1. an O vacancy near the interface of amorphous ZrO2 on amorphous Al2O3, 0.1 Å into the amorphous Al2O3 from interface 1: TASK (remark: one site in one model; shallow levels aren't counted; includes a wider rearrangement of the stack; a lower structure may be missing) stable charge state q at E$_F$ = E$_V$ (amorphous ZrO$_2$) 2 e, defect charge state with the Fermi level at the conduction band edge of amorphous ZrO$_2$ -1 e